Simulation summary

CH₃CH₂CH₂CH₃ adsorbed on the NiSi (010) facet terminated by nickel and silicon (b axis shortest, c axis longest) by rev-vdW-DF2 (remark: this method missed its lab check on binding energies) -> ΔG_ads (harmonic approximation, 200 °C, 10 Pa) 0.71 eV, ΔG_ads (harmonic approximation, 300 °C, 10 Pa) 0.94 eV, ΔG_ads (harmonic approximation, 400 °C, 10 Pa) 1.16 eV
C₂H₄(ads) on Al₃Ti(110) with Al termination by optB88-vdW//rev-vdW-DF2 (remark: the same calculation in rev-vdW-DF2 missed its lab check on binding energies) -> ΔG_ads (harmonic approximation, 200 °C, 10 Pa) 0.71 eV, ΔG_ads (harmonic approximation, 300 °C, 10 Pa) 0.97 eV, ΔG_ads (harmonic approximation, 400 °C, 10 Pa) 1.22 eV
cyclo[C(CH3)CH2CH2CH2CH] adsorbed on Ir(111) by rev-vdW-DF2 (remark: this method missed its lab check on binding energies) -> ΔG_ads (harmonic approximation, 200 °C, 10 Pa) -0.04 eV, ΔG_ads (harmonic approximation, 300 °C, 10 Pa) 0.26 eV, ΔG_ads (harmonic approximation, 400 °C, 10 Pa) 0.55 eV
H₂_ads on molybdenum (111) by optB88-vdW//rev-vdW-DF2 (remark: the same calculation in rev-vdW-DF2 missed its lab check on binding energies) -> ΔG_ads (harmonic approximation, 200 °C, 10 Pa) 0.76 eV, ΔG_ads (harmonic approximation, 300 °C, 10 Pa) 0.95 eV, ΔG_ads (harmonic approximation, 400 °C, 10 Pa) 1.14 eV
CH3CHNCH3 adsorbed on Al/Ir-terminated IrAl(110) by rev-vdW-DF2 (remark: this method missed its lab check on binding energies) -> ΔG_ads (harmonic approximation, 200 °C, 10 Pa) -0.02 eV, ΔG_ads (harmonic approximation, 300 °C, 10 Pa) 0.28 eV, ΔG_ads (harmonic approximation, 400 °C, 10 Pa) 0.57 eV
Al(N(CH3)2)2(iPr-amd) adsorbed on Al-terminated θ-CuAl2(001), iPr-amd: N,N'-diisopropylacetamidinate by optB88-vdW//rev-vdW-DF2 (remark: the same calculation in rev-vdW-DF2 missed its lab check on binding energies) -> ΔG_ads (harmonic approximation, 200 °C, 10 Pa) -0.49 eV, ΔG_ads (harmonic approximation, 300 °C, 10 Pa) -0.12 eV, ΔG_ads (harmonic approximation, 400 °C, 10 Pa) 0.25 eV
Ru(Me-amd)2(CO)2 adsorbed on Ru(10-11), Me-amd: N,N'-dimethylacetamidinate by rev-vdW-DF2 (remark: this method missed its lab check on binding energies; some starts fell apart, so it may be short-lived) -> ΔG_ads (harmonic approximation, 200 °C, 10 Pa) -3.38 eV, ΔG_ads (harmonic approximation, 300 °C, 10 Pa) -2.95 eV, ΔG_ads (harmonic approximation, 400 °C, 10 Pa) -2.52 eV
AlHI₂ on Al/Sc-terminated Al₃Sc(111) by rev-vdW-DF2 (remark: this method missed its lab check on binding energies; some starts fell apart, so it may be short-lived) -> ΔG_ads (harmonic approximation, 200 °C, 10 Pa) -0.94 eV, ΔG_ads (harmonic approximation, 300 °C, 10 Pa) -0.68 eV, ΔG_ads (harmonic approximation, 400 °C, 10 Pa) -0.43 eV
Br atom adsorbed on the Si-terminated NbSi₂(101̄2) surface by r2SCAN+rVV10//rev-vdW-DF2 (remark: the same calculation in rev-vdW-DF2 missed its lab check on binding energies) -> ΔG_ads (harmonic approximation, 200 °C, 10 Pa) -2.37 eV, ΔG_ads (harmonic approximation, 300 °C, 10 Pa) -2.16 eV, ΔG_ads (harmonic approximation, 400 °C, 10 Pa) -1.95 eV
Rh(211) with adsorbed cyclo-C(CH₂)CHCHCHCH by RPBE//rev-vdW-DF2 (remark: the same calculation in rev-vdW-DF2 missed its lab check on binding energies) -> ΔG_ads (harmonic approximation, 200 °C, 10 Pa) -0.66 eV, ΔG_ads (harmonic approximation, 300 °C, 10 Pa) -0.37 eV, ΔG_ads (harmonic approximation, 400 °C, 10 Pa) -0.09 eV
surface-bound IrCl(CO)₃ on IrSi (011) in the b < a < c axis setting, Si-terminated by r2SCAN+rVV10//rev-vdW-DF2 (remark: the same calculation in rev-vdW-DF2 missed its lab check on binding energies; some starts fell apart, so it may be short-lived) -> ΔG_ads (harmonic approximation, 200 °C, 10 Pa) -2.03 eV, ΔG_ads (harmonic approximation, 300 °C, 10 Pa) -1.74 eV, ΔG_ads (harmonic approximation, 400 °C, 10 Pa) -1.46 eV
CH₃OH(ads) on TaSi₂(101̄2) with Si termination by rev-vdW-DF2 (remark: this method missed its lab check on binding energies) -> ΔG_ads (harmonic approximation, 200 °C, 10 Pa) 0.62 eV, ΔG_ads (harmonic approximation, 300 °C, 10 Pa) 0.86 eV, ΔG_ads (harmonic approximation, 400 °C, 10 Pa) 1.10 eV